At the r2SCAN-D4//ωB97X-D3(BJ) level, the gas-phase reaction H2O + SiF(OSiH3)3 → HF + Si(OH)(OSiH3)3 (second reactant: a molecular model of a fluoride; surface modeled: silica) (remark: not checked against measurements) shows an activation enthalpy ΔH‡ at 298 K for the singlet pathway from isolated reactants of 92.5 kJ mol⁻¹.
According to ωB97M(2)//ωB97M-V, the gas-phase reaction CoCp(CO)2 + NH3 → Co(NH2)(CO)2 + CpH (remark: not checked against measurements; the saddle lies below the separated products; the products need a change of spin; the barrier from the reactants' complex may be much higher) has a single-step enthalpy barrier at 298 K from separated reactants of 224.4 kJ mol⁻¹.
At the ωB97M-V//PBE0-D3(BJ) level, the gas-phase reaction MoOBr4 + H2 → Mo(O)HBr3 + HBr (remark: not checked against measurements) shows a single-step enthalpy barrier at 298 K from separated reactants of 115.8 kJ mol⁻¹, a single-step activation free energy from separated reactants at 298 K and 1 bar of 150 kJ mol⁻¹, a single-step activation free energy from separated reactants at 500 K and 1 bar of 174 kJ mol⁻¹ and a single-step activation free energy from separated reactants at 700 K and 1 bar of 199 kJ mol⁻¹.
According to PW6B95-D3(BJ)//ωB97X-D3(BJ), the gas-phase reaction SiCl(CH3)3 + Si(O)(OSiH3)3 → SiCl(CH2)(CH3)2 + Si(OH)(OSiH3)3 (second reactant: a molecular model of a non-bridging oxygen, which is an Si-O radical; surface modeled: silica) (remark: not checked against measurements) has an activation enthalpy ΔH‡ at 298 K for the doublet pathway from isolated reactants of -28.8 kJ mol⁻¹.
According to r2SCAN-D4//PBE0-D3(BJ), the gas-phase reaction Hf(iBu)(OMe)3 → HfH(OMe)3 + Me2C=CH2 (remark: not checked against measurements) has a single-step enthalpy barrier at 298 K of 121.1 kJ mol⁻¹.
According to PBE0-D3(BJ), the gas-phase reaction MoO2F2 + SiH4 → MoO2HF + SiH3F (remark: not checked against measurements) has a single-step enthalpy barrier at 298 K from separated reactants of 64.6 kJ mol⁻¹ and an entropy of the transition state relative to the separated reactants at 298 K and 1 bar, single step of -137 J/(mol K).
At the ωB97M-V//PBE0-D3(BJ) level, the gas-phase reaction Ge(NMe2)4 + H2S → Ge(NMe2)3(SH) + HNMe2 (remark: not checked against measurements; the barrier from the reactants' complex may be much higher) shows a single-step enthalpy barrier at 298 K from separated reactants of 61.0 kJ mol⁻¹, a single-step activation free energy from separated reactants at 298 K and 1 bar of 111 kJ mol⁻¹, a single-step activation free energy from separated reactants at 500 K and 1 bar of 143 kJ mol⁻¹ and a single-step activation free energy from separated reactants at 700 K and 1 bar of 175 kJ mol⁻¹.
At the CCSD(T)//PBE0-D3(BJ) level, the gas-phase reaction SiMe4 + H2S → SiMe3(SH) + CH4 (remark: not checked against measurements; the barrier from the reactants' complex may be much higher) shows a single-step enthalpy barrier at 298 K from separated reactants of 223.4 kJ mol⁻¹.
According to r2SCAN-D4//ωB97X-D3(BJ), the gas-phase reaction C6H5NH2 + cyclo[NHSiH2NHSiH2] → C6H5NHSiH2NHSiH2NH2 (second reactant: a molecular model of a silazane ring of two Si; surface modeled: silicon nitride) (remark: not checked against measurements; a structure keeps a stray imaginary mode) has an activation enthalpy ΔH‡ at 298 K for the singlet pathway from isolated reactants of 54.2 kJ mol⁻¹.
At the PW6B95-D3(BJ)//ωB97X-D3(BJ) level, the gas-phase formation of SiHCl2OOH and H2 from SiH2Cl2 and H2O2 by protonolysis (remark: the same calculation in ωB97M-V missed its lab check on activation energies) shows an activation enthalpy ΔH‡ at 298 K for the singlet pathway from isolated reactants of 126.2 kJ mol⁻¹.
According to PBE0-D3(BJ), the gas-phase reaction ZrI4 + H2O → ZrI3(OH) + HI (remark: not checked against measurements; the barrier from the reactants' complex may be much higher) has a single-step enthalpy barrier at 298 K from separated reactants of 20.6 kJ mol⁻¹ and an entropy of the transition state relative to the separated reactants at 298 K and 1 bar, single step of -127 J/(mol K).
According to r2SCAN+rVV10//PBE0-D3(BJ), the gas-phase reaction Zr(CH3O)(MeCp)2(CH3) → Zr(cyclo[C(CH2)CHCHCHCH])(MeCp)(CH3) + CH3OH (remark: the same calculation in ωB97M-V missed its lab check on main-group barriers; the saddle lies below the separated products) has a single-step activation enthalpy at 298 K of 172.8 kJ mol⁻¹.
According to ωB97M(2)//PBE0-D3(BJ), the gas-phase reaction Al(iPr-amd)I2 → Al(CH3)I2 + CH3CH(CH3)NCNCH(CH3)CH3 (iPr-amd: N,N'-diisopropylacetamidinate) (remark: the same calculation in ωB97M-V missed its lab check on main-group barriers; the saddle lies below the separated products; a bond opens before this saddle, over an unknown barrier) has a single-step activation enthalpy at 298 K of 258.4 kJ mol⁻¹.
According to ωB97M-V//PBE0-D3(BJ), the gas-phase reaction Mo(NEtMe)4 → Mo(NHMe)(NEtMe)3 + C2H4 (remark: not checked against measurements) has a single-step enthalpy barrier at 298 K of 279.2 kJ mol⁻¹, a Gibbs free energy of activation at 298 K and 1 bar (one step) of 277 kJ mol⁻¹, a Gibbs free energy of activation at 500 K and 1 bar (one step) of 275 kJ mol⁻¹ and a Gibbs free energy of activation at 700 K and 1 bar (one step) of 273 kJ mol⁻¹.
According to r2SCAN-D4//PBE0-D3(BJ), the gas-phase reaction MnCp2 + H2O → MnCp(OH) + CpH (remark: not checked against measurements; the saddle lies below the separated products; a ground state's spin is unsure; the barrier from the reactants' complex may be much higher) has a single-step enthalpy barrier at 298 K from separated reactants of 11.8 kJ mol⁻¹.
At the CCSD(T)//PBE0-D3(BJ) level, the gas-phase reaction GaCl2(NEtMe) → GaCl2(NHMe) + C2H4 (remark: not checked against measurements) shows a single-step enthalpy barrier at 298 K of 301.7 kJ mol⁻¹.
According to r2SCAN-D4//PBE0-D3(BJ), the gas-phase reaction GeEt4 → GeHEt3 + C2H4 (remark: not checked against measurements) has a single-step enthalpy barrier at 298 K of 354.7 kJ mol⁻¹.
According to CCSD(T)//ωB97X-D3(BJ), the ligand redistribution Si(CH3)4(g) + Si2H6(g) → SiH(CH3)3(g) + CH3SiH2SiH3(g) (remark: not checked against measurements) has an activation enthalpy ΔH‡ at 298 K for the singlet pathway from isolated reactants of 301.8 kJ mol⁻¹.
At the r2SCAN-D4//PBE0-D3(BJ) level, the gas-phase reaction GeCl3(OMe) → GeHCl3 + HCHO (remark: not checked against measurements) shows a single-step enthalpy barrier at 298 K of 276.7 kJ mol⁻¹.
At the ωB97M-V level, the gas-phase reaction InH2(iPr) → InH + C3H8 (remark: not checked against measurements; a structure keeps a stray imaginary mode; a lower saddle may have been missed) shows a single-step enthalpy barrier at 298 K of 235.3 kJ mol⁻¹, a Gibbs free energy of activation at 298 K and 1 bar (one step) of 236 kJ mol⁻¹, a Gibbs free energy of activation at 500 K and 1 bar (one step) of 236 kJ mol⁻¹, a Gibbs free energy of activation at 700 K and 1 bar (one step) of 237 kJ mol⁻¹ and a one-step activation entropy at 298 K and 1 bar of -1 J/(mol K).
At the ωB97M(2)//PBE0-D3(BJ) level, the gas-phase reaction SiH2I2 + NH3 → SiHI2(NH2) + H2 (remark: not checked against measurements; the barrier from the reactants' complex may be much higher) shows a single-step enthalpy barrier at 298 K from separated reactants of 150.3 kJ mol⁻¹.
According to CCSD(T)//ωB97X-D3(BJ), the ligand redistribution SiCl(CH3)3(g) + Si2H6(g) → SiH(CH3)3(g) + SiH3SiH2Cl(g) (remark: not checked against measurements) has an activation enthalpy ΔH‡ at 298 K for the singlet pathway from isolated reactants of 192.3 kJ mol⁻¹.
According to ωB97M-V//ωB97X-D3(BJ), the gas-phase protolysis Ir(acac)(cod) + HI → Ir(cod)I + Hacac (Hacac: acetylacetone (enol), acac: acetylacetonate, cod: 1,5-cyclooctadiene) (remark: this method missed its lab check on activation energies; the saddle lies below the separated products) has an activation enthalpy ΔH‡ at 298 K for the singlet pathway from isolated reactants of 22.1 kJ mol⁻¹.
According to ωB97M(2)//PBE0-D3(BJ), the gas-phase reaction TiCp(OMe)3 → TiCpH(OMe)2 + HCHO (remark: not checked against measurements) has a single-step enthalpy barrier at 298 K of 223.8 kJ mol⁻¹.